{"compound": "ScGa2AlN4 (scandium gallium aluminum nitride)", "space_group": "P3m1, #156", "system": "at 4 GPa", "method": "DFT (PBE)", "volume strain εV [%]": -2.314}
{"compound": "NaScF4 (sodium scandium fluoride)", "space_group": "R-3m, #166", "method": "DFT (PBEsol)", "Voigt–Reuss–Hill shear modulus [GPa]": 33.58, "Young's modulus E in the Hill approximation [GPa]": 86.06, "elastic stiffness constant C11 [GPa]": 130.0, "elastic stiffness constant C12 [GPa]": 62.48, "elastic stiffness constant C13 [GPa]": 35.73}
{"compound": "AlGaHfMoO8", "space_group": "Cm", "method": "DFT (PBEsol)", "calculated bandgap [eV]": 1.7}
{"compound": "La", "space_group": "Im-3m", "system": "at 1 GPa", "method": "DFT (PBE)", "N(E) within ~0.2 eV of EF [states/eV per atom]": 2.698, "average band velocity magnitude at EF [10⁵ m/s]": 3.158}
{"compound": "Sc2InN3 (scandium indium nitride)", "space_group": "C2/m, #12", "system": "+2.4% biaxial strain in the (001) plane", "method": "GLLB-SC", "calculated bandgap [eV]": 2.5}
{"compound": "SnPtS2Se2", "space_group": "Pm, #6", "system": "+3% biaxial strain in the (001) plane", "method": "PBE+D3(BJ)", "longest Pt bond length in the first coordination shell [Å]": 2.527, "strain perpendicular to the (001) plane [%]": -5.478}
{"compound": "BaCaTi2O6 (barium calcium titanium oxide)", "space_group": "P4mm, #99", "system": "+1% uniaxial strain along [110]", "method": "MACE-MPA-0 (machine-learned potential)", "strain energy [meV atom⁻¹]": 0.661, "stress along the uniaxial loading direction (positive for tension) [GPa]": 1.696}
{"compound": "ZrHf2N4 (zirconium hafnium nitride)", "space_group": "R3m, #160", "method": "rev-vdW-DF2", "conduction-band effective mass [m₀]": 0.26}
{"compound": "Ti3NiSi4 (titanium nickel silicide)", "space_group": "Pm, #6", "method": "DFT (PBEsol)", "lattice parameter a [Å]": 4.941, "lattice constant b [Å]": 3.873, "c [Å]": 5.899, "density [g cm⁻³]": 4.752, "mean nearest-neighbour distance [Å]": 2.428, "conventional unit cell angle β [°]": 103.1}
{"compound": "BaMgPCl", "space_group": "P4/nmm, #129", "system": "on the lattice of BaMgAsCl", "method": "DFT-LDA", "N(E) within ~0.2 eV of EF [states/eV per atom]": 0.126}
{"compound": "Cd2SeTe", "space_group": "P-4m2, #115", "method": "DFT (PBEsol)", "lowest optical phonon frequency at Γ (imaginary shown as negative) [cm⁻¹]": 37.48}
{"compound": "TiPdSi2 (titanium palladium silicide)", "space_group": "Pmn21, #31", "method": "MACE-MPA-0 (machine-learned potential)", "E_form [eV atom⁻¹]": -0.5}
{"compound": "WMoTe4 (tungsten molybdenum telluride)", "space_group": "P-6m2, #187", "method": "DFT-LDA", "remark": "doubtful", "direction-averaged hole mass mh (harmonic mean) [m₀]": 1.442}
{"compound": "CoNi3Ge2Si2", "space_group": "P4mm", "method": "DFT (PBEsol)", "N(E) within ~0.2 eV of EF [states/eV per atom]": 0.222}
{"compound": "Cd5MgS3Se3", "space_group": "P3m1", "method": "hybrid DFT (HSE06)", "calculated bandgap [eV]": 1.8}
{"compound": "ScBN2", "space_group": "R3m, #160", "method": "mBJ", "direction-averaged hole mass mh (harmonic mean) [m₀]": 3.158}